compound	space group	functional	cell volume per atom [A^3/atom]
lithium zinc tin telluride (Li$_{2}$ZnSnTe$_{4}$)	I$\bar{4}$2m, no. 121	r2SCAN	31.2
Cu$_{2}$SnSeS$_{2}$	Cc, no. 9	r2SCAN	21.0